When CdSe (space group P3221, No. 154) (using the HgSe cell parameters) is calculated with PBE+D3(BJ), the mean distance to the nearest neighbour is 2.687 Å and the mean distance from the Cd site to its 2 nearest neighbours is 2.687 Å.

When TiIrO4 (space group Cmmm, No. 65) (+2% strain along [001], no Poisson relaxation) is calculated with DFT (PBEsol), the mean distance to the nearest neighbour is 1.979 Å, the shortest distance from Ti to its first shell of neighbours is 1.985 Å and the longest distance from Ti to its first shell of neighbours is 1.986 Å.

We ran DFT (PBEsol) on spinel MgIn2O4 (space group Fd-3m, No. 227) and found that its mean distance to the nearest neighbour is 2.076 Å, its lattice constant a is 8.947 Å and its mean distance from the In site to its 6 nearest neighbours is 2.183 Å. Measurements on it find a = 8.81 Å (spinel).

We ran r2SCAN meta-GGA on Ba2HfZrO6 (space group P4/mmm, No. 123) (using the Sr2HfZrO6 cell parameters) and found that its mean distance to the nearest neighbour is 2.234 Å and its mean distance from the Ba site to its 12 nearest neighbours is 2.922 Å.

When Ti2HfCN2 (space group I4/mmm) (-4.5% uniaxial strain along [001], other dimensions held) is calculated with r2SCAN meta-GGA, the mean distance to the nearest neighbour is 2.027 Å, the shortest distance from Ti to its first shell of neighbours is 1.985 Å and the longest distance from Ti to its first shell of neighbours is 2.209 Å.

We ran DFT (PBE) on L10 NiPd (space group P4/mmm) (+1.2% shear strain between [100] and [001]) and found that its mean distance to the nearest neighbour is 2.620 Å, its shortest distance from Pd to its first shell of neighbours is 2.620 Å and its longest distance from Pd to its first shell of neighbours is 2.708 Å.

When PdCr2RuP4 (space group P-3m1, No. 164) (+2.4% biaxial strain parallel to (0001), zero out-of-plane strain) is calculated with DFT (PBE), the mean distance to the nearest neighbour is 2.395 Å, the shortest distance from P to its first shell of neighbours is 2.341 Å and the longest distance from P to its first shell of neighbours is 2.604 Å.

When an atomically thin sheet of Pt4Tl2Bi3Br3 (using the Pt4Tl2Bi3I3 cell parameters) is calculated with r2SCAN meta-GGA, the mean distance to the nearest neighbour is 2.724 Å, the height between the outermost atoms is 3.437 Å and the mean distance from the Br site to its 3 nearest neighbours is 2.728 Å.

We ran DFT (PBEsol) on MnFe2PdNi2 (space group Cm, No. 8) (+2.4% biaxial strain parallel to (001), zero out-of-plane strain) and found that its mean distance to the nearest neighbour is 2.492 Å, its shortest distance from Pd to its first shell of neighbours is 2.557 Å and its longest distance from Pd to its first shell of neighbours is 2.654 Å.

We ran DFT (PBEsol) on YSc2Al3N6 (space group C2/m, No. 12) (+2% biaxial strain parallel to (001), zero out-of-plane strain) and found that its mean distance to the nearest neighbour is 2.073 Å, its shortest distance from Y to its first shell of neighbours is 2.315 Å and its longest distance from Y to its first shell of neighbours is 2.319 Å.

We ran DFT (PBE) on Sb3Al3P5As (space group Pmm2, No. 25) (using the Ga3Al3P5As cell parameters) and found that its mean distance to the nearest neighbour is 2.369 Å and its mean distance from the Sb site to its 4 nearest neighbours is 2.598 Å.

When TaN (space group P63/mmc, No. 194) (using the MoN cell parameters) is calculated with DFT (PBEsol), the mean distance to the nearest neighbour is 2.157 Å and the mean distance from the Ta site to its 6 nearest neighbours is 2.157 Å.

When ordered In0.5Ga0.5N (space group P3m1, No. 156) (+2% biaxial strain parallel to (0001), zero out-of-plane strain) is calculated with DFT (PBE), the mean distance to the nearest neighbour is 2.040 Å, the shortest distance from N to its first shell of neighbours is 1.961 Å and the longest distance from N to its first shell of neighbours is 2.218 Å.

When In3PAsSb (space group P3m1, No. 156) (under +3% shear between [1-100] and [0001]) is calculated with DFT (PBEsol), the mean distance to the nearest neighbour is 2.627 Å, the shortest distance from In to its first shell of neighbours is 2.547 Å and the longest distance from In to its first shell of neighbours is 2.824 Å.

We ran DFT (PBEsol) on MnCoNi2 (space group Pmmm, No. 47) (+1% strain along [100], no Poisson relaxation) and found that its mean distance to the nearest neighbour is 2.443 Å, its shortest distance from Co to its first shell of neighbours is 2.465 Å and its longest distance from Co to its first shell of neighbours is 2.486 Å.

We ran DFT (PBEsol) on CdZn5S6 (space group R3m, No. 160) (+2% strain along [0001], no Poisson relaxation) and found that its mean distance to the nearest neighbour is 2.354 Å, its shortest distance from Cd to its first shell of neighbours is 2.482 Å and its longest distance from Cd to its first shell of neighbours is 2.538 Å.